| Compound | Method | Remark | Result |
|---|---|---|---|
| Pca2$_{1}$ ZrO$_{2}$(100)/P4$_{2}$/mnm MoO$_{2}$(001) stack | r²SCAN+rVV10 | this method missed its lab check | bulk static dielectric constant of the film material along the film normal 21.5; clamped-ion bulk permittivity of the film material in the film thickness direction 4.96 |
| interface of InAs with In$_{0.75}$Al$_{0.25}$As grown on InAs(001) | HSE06 + spin-orbit coupling | - | conduction band lineup (In$_{0.75}$Al$_{0.25}$As measured from InAs) 0.315 eV; valence band lineup (InAs measured from In$_{0.75}$Al$_{0.25}$As) 0.059 eV; theoretical energy gap of InAs 0.300 eV; theoretical energy gap of In$_{0.75}$Al$_{0.25}$As 0.674 eV |
| α-FeSi2 on Si(001), with segregated Al | r²SCAN | - | specific interfacial energy 1.11 J/m2 |
| VP–AlGaN$_{2}$(000$\bar{1}$) interface | r²SCAN with HSE06 band edges | this method failed its lab check | n-SBH 1.69 eV; p-SBH 2.50 eV |